DFT results

Task: estimate the r²SCAN result for the (103) surface of Co2Be (space group I4/mmm).
Answer: surface energy γ 2.57 J/m²

Task: estimate the r2SCAN+U result for La3SmFe4O12 (space group Pm).
Answer: G-modulus 85 GPa and Young's modulus of elasticity 219 GPa